DFT results

formula, symmetry, functional, remark, result
Mg2GaBiO6, R3, AM05, -, hole mass (harmonic mean over directions) 1.954 m_e
Ti₂Pt₂InSb, I-42d, LDA, -, hole mass (harmonic mean over directions) 0.846 m_e
RbYSTe, R3m, vdW-DF-cx, -, hole mass (harmonic mean over directions) 0.398 m_e
Ag2ZnSiS4, I-4, GGA-PBEsol, -, hole mass (harmonic mean over directions) 0.916 m_e; shear modulus (Hill average) 21.09 GPa; Young's modulus (Hill average) 57.76 GPa; elastic constant C11 96.23 GPa; elastic constant C12 66.34 GPa; elastic constant C13 63.62 GPa
ordered Pb₂CdS₁.₅Se₁.₅, C2/m, r²SCAN, -, hole mass (harmonic mean over directions) 0.264 m_e
Cd2Zn2SeTe3, R3m, LDA, -, hole mass (harmonic mean over directions) 0.186 m_e
ordered Mg₀.₂₅Cd₀.₅Hg₀.₂₅S, I-42m, mBEEF, -, hole mass (harmonic mean over directions) 0.594 m_e
BaCu₂SiS₄, I-42m, r²SCAN, -, hole mass (harmonic mean over directions) 0.832 m_e
CdInSbSe, R3m, TASK, -, hole mass (harmonic mean over directions) 0.134 m_e
Nb2WO8, Cm, r²SCAN, doubtful: two programs disagree under PBEsol, hole mass (harmonic mean over directions) 2.043 m_e
NaHgSbSe4, I-4, r²SCAN, -, hole mass (harmonic mean over directions) 1.320 m_e
Na3PSe3S, R3m, r²SCAN, -, hole mass (harmonic mean over directions) 0.763 m_e
Sr₂AgP, R-3m, GGA-PBEsol, doubtful, hole mass (harmonic mean over directions) 2.310 m_e
BaRaCaSO₆, F-43m, vdW-DF2, doubtful, hole mass (harmonic mean over directions) 2.218 m_e
FrRbCuAgTe2, C2/m, optB88-vdW, doubtful: the gap is so narrow that the bands may be inverted, hole mass (harmonic mean over directions) 0.104 m_e
LiInC, F-43m, PBEsol+D3(BJ), doubtful: the gap is so narrow that the bands may be inverted, hole mass (harmonic mean over directions) 0.092 m_e
BeZnS2, P3m1, GGA-PBEsol, -, hole mass (harmonic mean over directions) 0.548 m_e; shear modulus (Hill average) 44.55 GPa; Young's modulus (Hill average) 114.0 GPa; elastic constant C11 142.8 GPa; elastic constant C12 57.55 GPa
YScNb₂O₈, I-4, r2SCAN+D3(BJ)-ATM, doubtful, hole mass (harmonic mean over directions) 2.004 m_e
KLiZnTe₂, I-4m2, TASK, doubtful, hole mass (harmonic mean over directions) 0.657 m_e
Mg₃GeTe₄, I-42m, r²SCAN, -, hole mass (harmonic mean over directions) 0.661 m_e
Na₃NbS₂Se₂, Fmm2, r2SCAN+rVV10, -, hole mass (harmonic mean over directions) 0.745 m_e
AgHg₂LuSe₂S₂, Cm, MS0, doubtful: the gap is so narrow that the bands may be inverted, hole mass (harmonic mean over directions) 0.902 m_e
HgZn₅Te₆, P3m1, GGA-PBEsol, -, hole mass (harmonic mean over directions) 0.185 m_e; shear modulus (Hill average) 21.55 GPa; Young's modulus (Hill average) 56.29 GPa; elastic constant C11 78.04 GPa; elastic constant C12 35.84 GPa
Li2SnGeS4, I-42m, r²SCAN, -, hole mass (harmonic mean over directions) 0.747 m_e
CaSnBr₄, C2/m, r2SCAN+rVV10, -, hole mass (harmonic mean over directions) 0.745 m_e
K₂BaMgP₂, P-4m2, TASK, -, hole mass (harmonic mean over directions) 3.544 m_e
Al₂B₂PAs₃, Cm, TASK, -, hole mass (harmonic mean over directions) 0.305 m_e
InGa2B2As5, Imm2, r²SCAN, -, hole mass (harmonic mean over directions) 0.136 m_e; highest zone-centre vibration of the computed cell 588.3 cm⁻¹; energy of mixing from InGa4As5 and InB4As5 in the Imm2 structure 68.60 meV/atom
ordered Sc₀.₅In₀.₅N, R3m, GGA-PBEsol, -, hole mass (harmonic mean over directions) 0.531 m_e; shear modulus (Hill average) 47.79 GPa; Young's modulus (Hill average) 128.9 GPa; elastic constant C11 228.9 GPa; elastic constant C12 112.3 GPa
ordered Mg₀.₇₅Cd₀.₂₅O, P4/nmm, GGA-PBEsol, -, hole mass (harmonic mean over directions) 0.643 m_e; shear modulus (Hill average) 87.12 GPa; Young's modulus (Hill average) 219.7 GPa; elastic constant C11 283.5 GPa; elastic constant C12 81.11 GPa
ordered Pb₂BeS₁.₅Se₁.₅, C2/m, GGA-PBEsol, doubtful: the gap is so narrow that the bands may be inverted, hole mass (harmonic mean over directions) 0.347 m_e
Rb6OPo2, P-3m1, r²SCAN, doubtful, hole mass (harmonic mean over directions) 1.242 m_e